- SnSe2 (Pbcn): r2SCAN reflectance at 589 nm 37.12 %, refractive index at 193 nm 0.936, extinction coefficient at 193 nm 1.905 [measured: SnSe2 (P-3m1): refractive index 2.88 (along c)]
- Al3AsB4N6 (R3m), +1.6% (0001) biaxial strain: PBEsol reflectance at 589 nm 11.77 %, refractive index at 589 nm 2.036, extinction coefficient at 589 nm 0.116, refractive index at 193 nm 2.780, extinction coefficient at 193 nm 1.190
- V5MoSi2 (P-4m2): PBEsol reflectance at 589 nm 57.38 %, refractive index at 193 nm 1.526
- Al3N4Ti (Pm-3m): PBEsol reflectance at 589 nm 5.999 %, refractive index at 589 nm 1.643, extinction coefficient at 589 nm 0.077, refractive index at 193 nm 2.357, extinction coefficient at 193 nm 1.024
- As4HfPt4Zr2 (Pm): v2-sregTM reflectance at 589 nm 50.33 %, refractive index at 589 nm 4.100, extinction coefficient at 589 nm 2.647, refractive index at 193 nm 2.093, extinction coefficient at 193 nm 2.131
- GaHf2Ni4Zn (P-3m1), +1.6% strain applied along the [1-100] axis: WC reflectance at 589 nm 47.20 %, refractive index at 589 nm 2.745, extinction coefficient at 589 nm 2.602, refractive index at 193 nm 1.292, extinction coefficient at 193 nm 2.254
- 1T-Se2Ti: MS2 reflectance at 589 nm 37.84 %, refractive index at 589 nm 2.047, extinction coefficient at 589 nm 1.972, refractive index at 193 nm 1.076, extinction coefficient at 193 nm 1.588 [measured: refractive index 5.92]
- Mo5NbW4 (P4/mmm): MS-PBEl reflectance at 589 nm 56.46 %, refractive index at 589 nm 3.650, extinction coefficient at 589 nm 3.451, refractive index at 193 nm 0.986, extinction coefficient at 193 nm 3.324
- Ba2CdO6Se (Fm-3m): GW (G0W0 from r2SCAN) reflectance at 589 nm 14.16 %, refractive index at 589 nm 2.207, extinction coefficient at 589 nm 0.018, refractive index at 193 nm 2.252, extinction coefficient at 193 nm 0.249
- F6NO2Pt (Cmmm), at 4 GPa: rev-vdW-DF2 reflectance at 589 nm 16.45 %, refractive index at 589 nm 2.141, extinction coefficient at 589 nm 0.620, refractive index at 193 nm 2.550, extinction coefficient at 193 nm 0.899
- TiMoNiRu5 (Pmm2): PBEsol reflectance at 589 nm 70.75 %, refractive index at 193 nm 0.819
- Ge2PbSi5 (Pmm2): PBEsol reflectance at 589 nm 47.62 %, refractive index at 589 nm 5.054, extinction coefficient at 589 nm 1.396, refractive index at 193 nm 0.712, extinction coefficient at 193 nm 2.465
- AgCu5Ru2 (P3m1): PBEsol reflectance at 589 nm 67.58 %, refractive index at 589 nm 2.463, extinction coefficient at 589 nm 4.289, refractive index at 193 nm 1.007, extinction coefficient at 193 nm 1.902
- In2IrSr (Cmcm): r2SCAN reflectance at 589 nm 50.53 %, refractive index at 589 nm 2.294, extinction coefficient at 589 nm 2.774, refractive index at 193 nm 1.331, extinction coefficient at 193 nm 1.764
- Ga4Al2N5P (Cm), at 4 GPa: PBEsol reflectance at 589 nm 22.31 %, refractive index at 589 nm 2.784, extinction coefficient at 589 nm 0.129, refractive index at 193 nm 2.752, extinction coefficient at 193 nm 1.923
- C3Hf4In (P6_3/mmc): r2SCAN reflectance at 589 nm 49.66 %, refractive index at 589 nm 3.258, refractive index at 193 nm 1.866, extinction coefficient at 193 nm 1.809